Computed values

| Crystal | Case | Method | Remark | all-site mean magnitude of C_Q (e²qQ/h) for ¹¹⁵In [MHz] | Mean indium-115 quadrupolar coupling magnitude C_Q for the 16 atoms with 5 oxygen nearest neighbours [MHz] | Mean indium-115 quadrupolar coupling magnitude C_Q for the 12 atoms with 6 oxygen nearest neighbours [MHz] |
|---|---|---|---|---|---|---|
| a-In–Ga–Zn–O with cation ratio In:Ga:Zn = 2:2:1 | 28 In atoms, defect-free, quenched sample 5 | LAK on r²SCAN geometries | such values missed their lab check, which had only other elements; a learned potential made the glass | 189 | 208 | 162 |